Crystal, Symmetry, System, Theory, Remark, Result
Sn₂Pd₉Pt, #123, "substitutional In impurity at the Sn site (In_Sn), 1 in 4", OFR2, doubtful: it includes the strain energy of another functional's geometry, ΔE_sub 0.02 eV
Hf2Ta2V3C7, R3m, -, r2SCAN, -, formation enthalpy -0.74 eV/atom
B20 nickel monosilicide, -, "substitutional Pd impurity at the Si site (Pd_Si), 1 in 16", r2SCAN+rVV10, -, ΔE_sub -1.62 eV
InScTe₃, #9, "substitutional As impurity at the Te site (As_Te) (next to 1 In and 2 Sc), 1 in 18", rVV10, -, ΔE_sub 1.16 eV
Cu₈AgPt₃, -, "(001) film, about 13 Å thick ({111} on the underlying cubic axes)", HISS, -, WF 4.69 eV
Cu₃NiCo (11-20) surface, #160, 7.4 Å film, HSE06, doubtful, WF 4.19 eV
Ru3Ir2NiAl2, P4/mmm, -, HSE06, -, electronic density of states near the Fermi level (within about 0.2 eV) 0.505 states/eV per atom
Ir₃Y₂Si₅, #15, "substitutional Zn impurity at the Si site (Zn_Si) (site 3 of 3), 1 in 20", HSE06, -, ΔE_sub 0.87 eV
HgCd₅Se₄Te₂, #8, "neutral Te-site vacancy (V_Te) (next to 3 Cd and 1 Hg), 36-atom cell", HSE12, -, computed largest energy gap near the Fermi level 1.860 eV; computed energy gap between occupied and unoccupied states 1.860 eV
MoWSTe₃, #8, "substitutional As impurity at the Te site (As_Te) (site 1 of 3), 1 in 12", PET-OMat-S (machine-learned potential), doubtful: it includes the strain energy of another functional's geometry, ΔE_sub 0.61 eV
Au₂Ni₄Si₇, -, "(001) film, about 8 Å thick, with Co for the outermost Ni", LDA, -, WF 5.07 eV
Ni₂TaMg, #123, -, PET-OMat-S (machine-learned potential), -, elastic modulus C44 49.40 GPa; Poisson's ratio (Voigt–Reuss–Hill average) 0.305; isotropic aggregate V_P 4.264 km/s; transverse wave speed c_T in a polycrystalline solid 2.259 km/s; θ_D^el 304.8 K